Relaxed structures from a DFT study of Ca on Ga's site next to Cd on Ga's site in GaN (P63mc)

They can include metastable forms and reference structures, such as a clean host or a free molecule. Learned potentials proposed many of the starting structures, and made any amorphous part.

A periodic cell (CaCdGa76N78, charge -2), relaxed in HSE06:
156
Lattice="11.1438 -2.7574 5.1846 -1.592 -8.2721 10.3692 6.3679 -5.5148 -10.3692" pbc="T T T"
N 7.967 -6.437 -8.41
Ga 6.377 -7.397 -7.795
N 12.659 -7.369 -5.858
N 6.364 -7.355 -5.829
N 9.531 -7.362 -5.827
N 4.772 -4.6 -5.587
Ga 6.379 -9.187 -5.197
Ga 4.775 -6.44 -5.15
Ga 7.949 -6.44 -5.177
Ga 11.113 -6.436 -5.184
N 15.919 -9.486 -3.336
N 6.39 -9.188 -3.254
N 9.551 -9.194 -3.23
N 12.734 -9.188 -3.238
N 4.77 -6.466 -3.193
N 7.938 -6.436 -3.222
N 11.067 -6.429 -3.233
N 3.162 -3.666 -3.194
N 6.385 -3.67 -3.202
Ca 15.883 -7.37 -2.653
Ga 14.321 -10.163 -2.613
Ga 4.784 -10.079 -2.604
Ga 7.96 -10.117 -2.591
Ga 11.147 -10.109 -2.598
Ga 6.363 -7.363 -2.574
Ga 9.517 -7.357 -2.587
Ga 12.677 -7.326 -2.611
Ga 4.778 -4.6 -2.627
Ga 7.964 -4.593 -2.592
N 6.572 -12.978 -0.721
N 4.785 -9.881 -0.72
N 4.787 -4.603 -0.653
N 7.968 -10.111 -0.637
N 11.152 -10.105 -0.642
N 14.327 -10.111 -0.649
N 9.554 -7.354 -0.635
N 3.161 -7.316 -0.628
N 6.398 -7.316 -0.63
N 12.733 -7.348 -0.644
N 7.977 -4.584 -0.638
N 11.149 -4.597 -0.648
N 3.211 -1.871 -0.628
Ga 7.997 -11.964 0.001
Cd 4.787 -11.944 0.007
Ga 11.169 -11.943 0
Ga 14.334 -11.943 -0.014
Ga 3.189 -9.167 -0.001
Ga 6.378 -9.16 0.004
Ga 9.555 -9.193 0.001
Ga 12.745 -9.183 -0.008
Ga 4.781 -6.435 -0.011
Ga 7.975 -6.417 0.002
Ga 11.147 -6.435 -0.005
Ga 14.327 -6.429 0.034
Ga 3.199 -3.694 -0.009
Ga 6.37 -3.68 -0.018
Ga 1.616 -0.932 -0.002
N 9.551 -14.703 1.946
N 11.17 -11.939 1.949
N 14.326 -11.94 1.925
N 12.739 -9.186 1.95
N 7.977 -6.42 1.949
N 11.144 -6.437 1.947
N 3.197 -3.682 1.95
N 6.369 -3.679 1.935
N 9.559 -3.681 1.938
N 8.039 -11.946 1.956
N 3.192 -9.191 1.96
N 9.562 -9.185 1.955
N 6.41 -9.134 1.957
N 1.6 -6.444 1.96
N 4.781 -6.43 1.951
N 4.997 -11.828 2.133
Ga 6.44 -12.852 2.629
Ga 9.592 -12.868 2.596
Ga 12.754 -12.862 2.58
Ga 4.829 -10.067 2.63
Ga 7.963 -10.112 2.585
Ga 11.151 -10.105 2.59
Ga 14.32 -10.118 2.609
Ga 3.193 -7.362 2.588
Ga 12.731 -7.352 2.603
Ga 6.386 -7.327 2.593
Ga 9.555 -7.348 2.591
Ga 1.615 -4.612 2.589
Ga 4.783 -4.596 2.589
Ga 7.962 -4.59 2.578
Ga 11.155 -4.595 2.576
Ga 3.183 -1.84 2.586
Ga 6.359 -1.843 2.576
N 14.123 -15.739 4.518
N 12.739 -12.841 4.519
N 1.595 -10.107 4.54
N 7.961 -10.109 4.549
N 11.139 -10.101 4.544
N 3.184 -7.353 4.543
N 6.361 -7.361 4.547
N 9.552 -7.351 4.546
N 1.6 -4.597 4.538
N 4.767 -4.604 4.543
N 7.911 -4.647 4.513
N 11.165 -4.607 4.515
N 6.406 -12.88 4.597
N 9.566 -12.866 4.553
N 4.779 -10.081 4.597
N 12.732 -7.351 4.553
Ga 12.648 -14.693 5.151
Ga 4.786 -11.947 5.186
Ga 7.976 -11.946 5.2
Ga 11.154 -11.941 5.188
Ga 3.179 -9.191 5.194
Ga 6.37 -9.191 5.2
Ga 9.549 -9.188 5.182
Ga 12.725 -9.18 5.192
Ga 7.947 -6.45 5.188
Ga 1.599 -6.43 5.176
Ga 4.775 -6.438 5.182
Ga 11.146 -6.428 5.188
Ga 9.522 -3.752 5.151
Ga 3.184 -3.678 5.183
Ga 6.364 -3.677 5.171
N 12.473 -14.557 7.034
N 11.114 -11.89 7.139
N 9.542 -9.181 7.135
N 7.928 -6.491 7.137
N 11.176 -6.488 7.137
N 1.608 -6.427 7.116
N 4.774 -6.435 7.135
N 7.963 -11.938 7.151
N 3.176 -9.189 7.151
N 6.364 -9.204 7.152
Ga 9.553 -12.864 7.767
Ga 12.703 -12.835 7.758
Ga 1.584 -10.106 7.795
Ga 4.771 -10.116 7.781
Ga 7.962 -10.105 7.784
Ga 11.132 -10.082 7.782
Ga 0.027 -7.366 7.765
Ga 3.183 -7.351 7.782
Ga 6.351 -7.374 7.781
Ga 9.552 -7.348 7.77
N 4.783 -10.109 9.734
N 7.969 -10.102 9.736
N 11.142 -10.1 9.735
N 3.239 -7.351 9.727
N 6.381 -7.356 9.728
N 9.56 -7.352 9.727
Ga 7.972 -11.943 10.364
Ga 11.15 -11.95 10.354
Ga 3.188 -9.187 10.363
Ga 6.371 -9.19 10.369
Ga 9.553 -9.184 10.391
N 11.148 -11.958 12.294
N 6.359 -9.186 12.311
N 9.55 -9.19 12.346
Ga 7.938 -10.121 12.983
